With r2SCAN, we obtain for a Ga atom (bonded to 4 O; to 5 O without the defect; 3.82 Å from the defect) at an O vacancy (charge 0; the missing O was bonded to 1 In, 1 Ga and 2 Zn; nearest metals Ga at 1.3 Å, Zn at 1.8 Å, Zn at 1.9 Å, In at 2.4 Å and In at 3.3 Å) in amorphous oxide with a metal composition of In:Ga:Zn = 2:3:1 (remark: not checked against measurements; a learned potential made the glass; with the core hole its sign may differ) a Ga 1s binding energy shift without final-state effects, relative to the Ga average in the defect-free film of -0.07 eV and a defect-induced initial-state shift in the Ga 1s binding energy of the same atom of -0.10 eV.
Calculations on a Ga atom (bonded to 4 O; 3.47 Å from the defect) at interstitial H (charge +1; as a hydroxyl; nearest metals Ga at 2.4 Å, Zn at 2.6 Å, In at 3.0 Å, Ga at 3.1 Å and Zn at 3.3 Å) in amorphous In-Ga-Zn oxide (In:Ga:Zn = 1:3:2) with r2SCAN (remark: not checked against measurements; a learned potential made the glass; without the cell's charged background, about 0.2 eV higher per unit of positive charge; with the core hole its sign may differ) yield a Ga 1s binding energy shift without final-state effects, relative to the Ga average in the defect-free film of -0.09 eV and a defect-induced initial-state shift in the Ga 1s binding energy of the same atom of 0.21 eV.